Relaxed structures from a DFT study of Si on Ga's site at the Ga core of the Lomer edge dislocation in GaP (F-43m)

They can include metastable forms and reference structures, such as a clean host or a free molecule. Learned potentials proposed many of the starting structures, and made any amorphous part.

The defect in the dipole's cell (Ga279P280Si, charge +1), relaxed in r2SCAN:
560
Lattice="19.1433 -19.3605 -1.9294 19.1434 19.3605 1.9258 0 0 15.4207" pbc="T T T"
Ga 19.157 -17.304 -0.002
P 17.359 -15.867 -0.002
P 21.171 -15.918 -0.003
Ga 19.655 -11.772 -0.003
Ga 23.493 -11.807 -0.005
Ga 15.907 -11.668 -0.002
Ga 12.145 -11.504 -0.002
P 25.501 -10.471 0.005
P 21.595 -10.39 -0.002
P 10.207 -10.252 -0.001
P 14.077 -10.258 -0.002
P 17.821 -10.336 -0.002
Ga 8.296 -6.412 -0.001
Ga 12.118 -6.411 -0.001
Ga 15.872 -6.31 -0.002
Ga 19.595 -6.224 -0.003
Ga 23.454 -6.211 -0.002
Ga 27.38 -6.123 -0.004
Ga 31.321 -6.123 -0.004
P 10.207 -5.155 -0.002
P 6.458 -5.022 -0.001
P 13.955 -5.022 -0.002
P 17.66 -4.843 -0.003
P 21.473 -4.832 -0.002
P 25.357 -4.772 -0.003
P 33.344 -4.772 -0.003
P 29.35 -4.656 -0.003
Ga 8.997 -1.188 0.002
Ga 11.417 -1.189 0.003
Ga 5.318 -0.793 0.002
Ga 15.096 -0.793 0
Ga 1.459 -0.72 -0.001
Ga 18.955 -0.72 -0.003
Ga 22.837 -0.672 -0.002
Ga 35.865 -0.671 -0.004
Ga 26.785 -0.574 -0.003
Ga 31.917 -0.574 -0.003
P 18.779 -18.65 1.926
Ga 21.397 -14.556 1.925
Ga 17.582 -14.507 1.926
P 23.421 -13.201 1.925
P 19.547 -13.139 1.925
P 15.837 -12.993 1.926
Ga 10.207 -8.962 1.926
Ga 14.067 -8.966 1.926
Ga 17.824 -8.997 1.926
Ga 21.599 -9 1.925
Ga 25.489 -9.027 1.925
Ga 29.35 -9.023 1.925
P 8.273 -7.702 1.926
P 12.141 -7.701 1.926
P 15.948 -7.625 1.926
P 19.692 -7.593 1.925
P 23.534 -7.618 1.925
P 27.417 -7.563 1.925
Ga 10.207 -3.878 1.927
Ga 6.575 -3.718 1.927
Ga 13.839 -3.718 1.927
Ga 17.473 -3.489 1.924
Ga 21.292 -3.457 1.925
Ga 25.227 -3.373 1.925
Ga 33.474 -3.373 1.924
Ga 29.35 -3.222 1.925
P 8.448 -2.426 1.927
P 11.966 -2.426 1.928
P 4.912 -2.135 1.924
P 15.502 -2.134 1.923
P 19.291 -2.07 1.925
P 23.149 -2.035 1.925
P 35.552 -2.035 1.924
P 27.154 -1.928 1.925
P 31.547 -1.928 1.924
Ga 7.787 1.83 1.945
Ga 12.627 1.829 1.944
Ga 3.854 2.002 1.926
Ga 16.56 2.002 1.924
Ga 20.401 2.056 1.926
Ga 24.18 2.118 1.926
Ga 34.522 2.119 1.924
Ga 27.702 2.577 1.925
Ga 31 2.577 1.925
P 5.956 3.335 1.919
P 14.458 3.335 1.918
P 18.387 3.442 1.925
P 22.199 3.493 1.926
P 25.76 3.773 1.925
P 32.942 3.774 1.924
P 29.351 4.123 1.925
Ga 8.289 7.418 1.904
Ga 12.124 7.417 1.904
Ga 16.065 7.553 1.924
Ga 19.903 7.588 1.925
Ga 23.651 7.692 1.925
Ga 27.412 7.856 1.925
P 10.207 8.89 1.924
P 14.056 8.889 1.934
P 17.962 8.969 1.927
P 21.737 9.024 1.925
P 25.481 9.102 1.925
Ga 16.104 13.149 1.926
Ga 19.962 13.136 1.925
Ga 23.685 13.051 1.925
P 18.084 14.529 1.926
P 21.897 14.518 1.924
P 10.206 3.067 2.002
P 25.501 -10.472 3.845
Ga 19.157 -17.304 3.853
P 17.359 -15.867 3.853
P 21.171 -15.918 3.854
Ga 19.655 -11.772 3.854
Ga 23.493 -11.807 3.855
Ga 15.907 -11.668 3.854
Ga 12.146 -11.504 3.854
P 21.595 -10.39 3.852
P 10.207 -10.252 3.854
P 14.077 -10.258 3.854
P 17.821 -10.336 3.853
Ga 8.295 -6.413 3.854
Ga 12.119 -6.413 3.854
Ga 15.873 -6.311 3.854
Ga 19.596 -6.225 3.853
Ga 23.454 -6.212 3.852
Ga 27.38 -6.123 3.853
Ga 31.321 -6.123 3.853
P 10.207 -5.157 3.854
P 6.458 -5.024 3.854
P 13.956 -5.025 3.854
P 17.661 -4.843 3.853
P 21.473 -4.832 3.853
P 25.357 -4.772 3.852
P 33.344 -4.772 3.852
P 29.35 -4.656 3.852
Ga 8.996 -1.192 3.854
Ga 11.418 -1.192 3.855
Ga 5.299 -0.808 3.855
Ga 15.115 -0.808 3.854
Ga 1.453 -0.722 3.855
Ga 18.961 -0.722 3.853
Ga 22.839 -0.672 3.853
Ga 35.862 -0.672 3.852
Ga 26.786 -0.575 3.853
Ga 31.916 -0.574 3.852
P 7.406 0.499 3.855
P 13.008 0.499 3.854
P 3.505 0.659 3.855
P 16.909 0.66 3.853
P 20.779 0.711 3.853
P 24.662 0.784 3.853
P 34.04 0.785 3.851
P 28.231 1.296 3.852
P 30.471 1.297 3.852
Si 10.206 4.483 3.855
Ga 6.14 4.684 3.855
Ga 14.274 4.683 3.854
Ga 18.161 4.804 3.853
Ga 21.976 4.853 3.853
Ga 25.659 5.095 3.853
Ga 33.042 5.095 3.852
Ga 29.351 5.37 3.852
P 8.307 5.926 3.854
P 12.106 5.925 3.854
P 16.136 6.159 3.854
P 20.011 6.221 3.853
P 23.72 6.368 3.853
P 27.417 6.574 3.853
P 31.284 6.575 3.852
Ga 14.068 10.334 3.854
Ga 17.958 10.36 3.854
Ga 21.734 10.364 3.853
Ga 25.49 10.394 3.853
P 16.023 11.742 3.854
P 23.61 11.736 3.852
P 12.14 11.797 3.854
P 19.865 11.767 3.853
Ga 18.265 15.904 3.853
Ga 22.084 15.871 3.852
P 20.266 17.291 3.852
P 10.205 3.067 5.708
P 18.782 -18.649 5.781
Ga 21.388 -14.553 5.783
Ga 17.578 -14.507 5.781
P 23.399 -13.199 5.783
P 19.539 -13.138 5.781
P 15.834 -12.992 5.782
Ga 10.207 -8.962 5.782
Ga 14.067 -8.966 5.781
Ga 17.823 -8.997 5.781
Ga 21.599 -9 5.78
Ga 25.49 -9.03 5.779
Ga 29.35 -9.024 5.789
P 8.273 -7.702 5.782
P 12.141 -7.701 5.782
P 15.948 -7.625 5.782
P 19.692 -7.593 5.781
P 23.535 -7.619 5.777
P 27.417 -7.563 5.78
Ga 10.207 -3.879 5.781
Ga 6.575 -3.718 5.782
Ga 13.839 -3.718 5.781
Ga 17.473 -3.489 5.782
Ga 21.292 -3.457 5.78
Ga 25.227 -3.373 5.78
Ga 33.475 -3.373 5.78
Ga 29.351 -3.222 5.78
P 8.448 -2.426 5.781
P 11.966 -2.426 5.781
P 4.912 -2.135 5.786
P 15.502 -2.135 5.784
P 19.291 -2.07 5.782
P 23.149 -2.035 5.781
P 35.552 -2.035 5.779
P 27.154 -1.928 5.78
P 31.547 -1.928 5.78
Ga 7.789 1.831 5.765
Ga 12.629 1.828 5.764
Ga 3.854 2.002 5.784
Ga 16.56 2.002 5.783
Ga 20.401 2.056 5.781
Ga 24.18 2.118 5.78
Ga 34.521 2.119 5.779
Ga 27.702 2.577 5.78
Ga 31 2.577 5.78
P 5.956 3.335 5.791
P 14.458 3.335 5.79
P 18.387 3.442 5.782
P 22.199 3.493 5.781
P 25.759 3.773 5.78
P 32.942 3.774 5.78
P 29.351 4.123 5.78
Ga 8.29 7.417 5.805
Ga 12.124 7.416 5.805
Ga 16.064 7.553 5.784
Ga 19.903 7.588 5.782
Ga 23.65 7.692 5.78
Ga 27.412 7.856 5.78
P 10.207 8.89 5.785
P 14.056 8.888 5.774
P 17.962 8.969 5.781
P 21.737 9.024 5.78
P 25.481 9.102 5.78
Ga 23.684 13.049 5.78
Ga 16.103 13.148 5.781
Ga 19.961 13.136 5.781
P 18.084 14.529 5.781
P 21.896 14.517 5.781
Ga 19.162 -17.303 7.709
P 17.361 -15.868 7.708
P 21.178 -15.92 7.709
Ga 19.652 -11.771 7.709
Ga 23.487 -11.803 7.71
Ga 15.905 -11.668 7.709
Ga 12.145 -11.504 7.709
P 25.489 -10.456 7.71
P 21.59 -10.388 7.709
P 10.207 -10.251 7.71
P 14.076 -10.258 7.709
P 17.818 -10.335 7.709
Ga 8.296 -6.412 7.71
Ga 12.118 -6.411 7.709
Ga 15.872 -6.31 7.709
Ga 19.595 -6.224 7.708
Ga 23.454 -6.211 7.706
Ga 27.379 -6.123 7.708
Ga 31.322 -6.123 7.708
P 10.207 -5.155 7.71
P 6.458 -5.022 7.71
P 13.955 -5.022 7.71
P 17.66 -4.843 7.71
P 21.472 -4.831 7.707
P 25.356 -4.772 7.707
P 33.345 -4.772 7.707
P 29.351 -4.656 7.707
Ga 8.997 -1.189 7.706
Ga 11.417 -1.189 7.706
Ga 5.318 -0.793 7.708
Ga 15.096 -0.793 7.707
Ga 1.459 -0.72 7.711
Ga 18.955 -0.72 7.71
Ga 22.837 -0.672 7.708
Ga 35.865 -0.672 7.707
Ga 26.785 -0.575 7.708
Ga 31.917 -0.574 7.707
P 7.431 0.523 7.707
P 12.983 0.522 7.707
P 3.512 0.662 7.714
P 16.901 0.662 7.712
P 20.775 0.711 7.709
P 24.66 0.785 7.708
P 34.042 0.785 7.707
P 28.231 1.296 7.707
P 30.471 1.296 7.707
Ga 10.207 4.491 7.709
Ga 6.138 4.719 7.72
Ga 14.276 4.719 7.72
Ga 18.17 4.807 7.711
Ga 21.98 4.853 7.709
Ga 25.661 5.094 7.708
Ga 33.04 5.095 7.707
Ga 29.351 5.37 7.708
P 8.24 5.975 7.719
P 12.174 5.974 7.719
P 16.158 6.161 7.711
P 20.019 6.222 7.709
P 23.724 6.368 7.708
P 27.418 6.574 7.708
P 31.283 6.575 7.707
Ga 14.067 10.33 7.708
Ga 17.959 10.36 7.709
Ga 21.734 10.363 7.708
Ga 25.49 10.394 7.708
P 16.022 11.74 7.706
P 23.61 11.736 7.708
P 12.14 11.797 7.709
P 19.865 11.768 7.708
Ga 18.265 15.904 7.709
Ga 22.084 15.871 7.709
P 20.266 17.291 7.709
P 18.783 -18.649 9.636
Ga 21.39 -14.553 9.636
Ga 17.578 -14.507 9.636
P 23.401 -13.201 9.636
P 19.539 -13.139 9.636
P 15.834 -12.993 9.637
Ga 10.207 -8.961 9.637
Ga 14.066 -8.965 9.637
Ga 17.821 -8.996 9.636
Ga 21.596 -8.997 9.636
Ga 25.482 -9.02 9.636
Ga 29.351 -9.025 9.635
P 8.274 -7.7 9.638
P 12.14 -7.7 9.637
P 15.946 -7.623 9.637
P 19.689 -7.591 9.637
P 23.53 -7.613 9.636
P 27.416 -7.562 9.635
Ga 10.207 -3.873 9.636
Ga 6.577 -3.714 9.637
Ga 13.837 -3.714 9.636
Ga 17.467 -3.484 9.636
Ga 21.291 -3.457 9.636
Ga 25.226 -3.372 9.635
Ga 33.476 -3.373 9.635
Ga 29.351 -3.222 9.635
P 8.448 -2.42 9.636
P 11.965 -2.421 9.637
P 4.918 -2.126 9.638
P 15.496 -2.126 9.637
P 19.289 -2.068 9.637
P 23.147 -2.035 9.636
P 35.554 -2.035 9.635
P 27.154 -1.928 9.635
P 31.548 -1.928 9.635
Ga 7.854 1.839 9.636
Ga 12.56 1.839 9.636
Ga 3.876 2.012 9.639
Ga 16.538 2.012 9.638
Ga 20.396 2.057 9.636
Ga 24.179 2.118 9.636
Ga 34.523 2.119 9.634
Ga 27.702 2.576 9.635
Ga 31 2.577 9.635
P 10.207 2.99 9.619
P 5.984 3.331 9.639
P 14.43 3.331 9.639
P 18.38 3.44 9.637
P 22.197 3.492 9.636
P 25.759 3.772 9.635
P 32.943 3.773 9.635
P 29.351 4.123 9.635
Ga 8.265 7.427 9.646
Ga 12.149 7.427 9.646
Ga 16.07 7.557 9.639
Ga 19.906 7.589 9.637
Ga 23.652 7.692 9.636
Ga 27.413 7.856 9.636
P 10.207 8.885 9.64
P 14.069 8.904 9.638
P 17.968 8.972 9.637
P 21.739 9.025 9.636
P 25.482 9.102 9.636
Ga 16.104 13.148 9.635
Ga 19.962 13.136 9.636
Ga 23.686 13.051 9.636
P 18.085 14.529 9.636
P 21.897 14.518 9.637
Ga 19.162 -17.303 11.563
P 17.361 -15.868 11.563
P 21.178 -15.92 11.563
Ga 19.652 -11.771 11.563
Ga 23.487 -11.803 11.561
Ga 15.905 -11.668 11.564
Ga 12.145 -11.504 11.564
P 25.489 -10.456 11.561
P 21.59 -10.388 11.563
P 10.207 -10.251 11.564
P 14.076 -10.258 11.564
P 17.818 -10.335 11.564
Ga 8.296 -6.409 11.565
Ga 12.117 -6.409 11.565
Ga 15.871 -6.309 11.564
Ga 19.593 -6.222 11.564
Ga 23.453 -6.211 11.565
Ga 27.379 -6.123 11.562
Ga 31.322 -6.123 11.562
P 10.207 -5.151 11.565
P 6.459 -5.02 11.565
P 13.955 -5.02 11.565
P 17.657 -4.84 11.564
P 21.472 -4.831 11.564
P 25.356 -4.771 11.563
P 33.345 -4.772 11.563
P 29.351 -4.656 11.563
Ga 8.996 -1.184 11.564
Ga 11.417 -1.184 11.565
Ga 5.322 -0.788 11.565
Ga 15.091 -0.788 11.564
Ga 1.462 -0.717 11.565
Ga 18.952 -0.717 11.564
Ga 22.835 -0.671 11.563
Ga 35.866 -0.671 11.562
Ga 26.784 -0.574 11.563
Ga 31.917 -0.574 11.562
P 7.427 0.522 11.565
P 12.987 0.522 11.564
P 3.515 0.665 11.565
P 16.898 0.665 11.564
P 20.774 0.711 11.563
P 24.66 0.785 11.563
P 34.042 0.785 11.562
P 28.231 1.295 11.563
P 30.471 1.296 11.563
Ga 10.207 4.46 11.565
Ga 6.145 4.718 11.565
Ga 14.269 4.718 11.564
Ga 18.168 4.808 11.564
Ga 21.98 4.853 11.564
Ga 25.661 5.094 11.563
Ga 33.04 5.095 11.562
Ga 29.351 5.369 11.563
P 8.245 5.971 11.565
P 12.169 5.971 11.565
P 16.156 6.159 11.564
P 20.019 6.221 11.564
P 23.724 6.367 11.563
P 27.418 6.574 11.563
P 31.283 6.574 11.562
Ga 14.075 10.34 11.564
Ga 17.962 10.362 11.564
Ga 21.736 10.365 11.563
Ga 25.491 10.395 11.563
P 16.028 11.746 11.564
P 23.612 11.737 11.564
P 12.141 11.799 11.564
P 19.868 11.769 11.564
Ga 18.267 15.904 11.564
Ga 22.09 15.877 11.563
P 20.268 17.292 11.565
P 18.782 -18.649 13.491
Ga 21.388 -14.553 13.489
Ga 17.578 -14.507 13.491
P 23.399 -13.199 13.488
P 19.539 -13.139 13.49
P 15.834 -12.992 13.491
Ga 10.207 -8.961 13.492
Ga 14.067 -8.965 13.491
Ga 17.823 -8.996 13.491
Ga 21.599 -9 13.491
Ga 25.49 -9.03 13.491
Ga 29.35 -9.023 13.481
P 8.273 -7.7 13.492
P 12.14 -7.7 13.491
P 15.947 -7.624 13.491
P 19.691 -7.592 13.491
P 23.535 -7.619 13.493
P 27.417 -7.563 13.49
Ga 10.207 -3.873 13.493
Ga 6.577 -3.714 13.493
Ga 13.837 -3.714 13.492
Ga 17.467 -3.483 13.492
Ga 21.29 -3.455 13.491
Ga 25.226 -3.372 13.49
Ga 33.475 -3.372 13.49
Ga 29.351 -3.222 13.49
P 8.449 -2.42 13.493
P 11.965 -2.42 13.493
P 4.918 -2.126 13.493
P 15.496 -2.126 13.491
P 19.288 -2.068 13.49
P 23.147 -2.034 13.491
P 35.554 -2.034 13.49
P 27.154 -1.927 13.49
P 31.547 -1.927 13.49
Ga 7.854 1.839 13.494
Ga 12.56 1.839 13.493
Ga 3.876 2.012 13.492
Ga 16.538 2.012 13.49
Ga 20.396 2.057 13.491
Ga 24.179 2.118 13.491
Ga 34.523 2.119 13.489
Ga 27.702 2.576 13.49
Ga 31 2.577 13.49
P 10.207 2.991 13.511
P 5.984 3.331 13.49
P 14.43 3.331 13.49
P 18.38 3.44 13.491
P 22.197 3.492 13.491
P 25.759 3.772 13.49
P 32.943 3.773 13.49
P 29.351 4.123 13.49
Ga 8.265 7.427 13.483
Ga 12.149 7.427 13.483
Ga 16.07 7.557 13.489
Ga 19.906 7.589 13.491
Ga 23.652 7.692 13.49
Ga 27.413 7.856 13.49
P 10.207 8.885 13.489
P 14.069 8.904 13.49
P 17.968 8.972 13.491
P 21.74 9.025 13.491
P 25.482 9.102 13.491
Ga 16.105 13.149 13.493
Ga 19.964 13.138 13.492
Ga 23.687 13.052 13.491
P 18.086 14.529 13.493
P 21.9 14.52 13.492
P 7.431 0.523 15.423
P 12.983 0.522 15.422
P 3.512 0.662 15.417
P 16.901 0.662 15.416
P 20.775 0.711 15.418
P 24.66 0.785 15.419
P 34.041 0.786 15.417
P 28.231 1.296 15.418
P 30.471 1.296 15.418
Ga 10.207 4.491 15.421
Ga 6.138 4.719 15.41
Ga 14.276 4.718 15.409
Ga 18.17 4.807 15.417
Ga 21.98 4.853 15.418
Ga 25.661 5.094 15.418
Ga 33.04 5.095 15.417
Ga 29.351 5.369 15.418
P 8.24 5.975 15.41
P 12.174 5.974 15.41
P 16.158 6.161 15.417
P 20.019 6.221 15.418
P 23.724 6.368 15.418
P 27.418 6.574 15.418
P 31.283 6.575 15.417
Ga 14.068 10.331 15.421
Ga 17.959 10.36 15.419
Ga 21.735 10.364 15.418
Ga 25.491 10.395 15.418
P 16.023 11.741 15.422
P 23.611 11.737 15.418
P 12.14 11.797 15.42
P 19.866 11.768 15.419
Ga 18.267 15.905 15.419
Ga 22.09 15.877 15.419
P 20.269 17.293 15.418
